Simulation summary

r2SCAN+rVV10 run on clean (110) facet of W, inhibitor layer of phenol (bound by phenol → C6H5O* + ½ H2), 1.48 nm² supercell, coverage of 0.7 molecules/nm² finished: average O-W bond length to the surface = 2.00 angstrom, average C-W bond length to the surface = 2.43 angstrom, average total Bader charge of the largest chemisorbed fragment of a molecule = -1.51 e, change in cell dipole moment relative to the uninhibited surface, positive with the positive end outward = 0.40 e Å